Computed values

With HSE06, we obtain for Pt on Si's site next to Sn on Si's site in diamond cubic Si [Fd-3m] (net spin 1 μB at charge +1 and 0 μB at charge 0) (remark: the spin is unsure) a transition level above valence band (+1/0) of 0.34 eV and a transition level below conduction band (+1/0) of 0.80 eV.
Calculations on Sn at the Mg position in MgO (in its lowest form at each charge) with HSE06 (remark: not checked against measurements) yield a transition level above valence band (+2/0) of 4.49 eV, a pressure coefficient of the transition level's height above the valence band (+2/0) of 28 meV/GPa and a pressure coefficient of the transition level's depth below the conduction band (+2/0) of 36 meV/GPa.